First-principles data

An O atom (bonded to 3 In and 1 Zn; 3.88 Å from the defect) at interstitial H (charge +1; as a hydroxyl; nearest metals Ga at 2.4 Å, In at 2.6 Å, Zn at 3.2 Å, Zn at 3.4 Å and Ga at 3.8 Å) in low-density a-InGaZnO4 (ρ = 5.24 g/cm³) was studied in DFT (r2SCAN) (remark: such values missed their lab check; a learned potential made the glass; the structure isn't a minimum in HSE06), where its NQCC C_Q for ¹⁷O equals 3.59 MHz and its η (EFG) equals 0.55.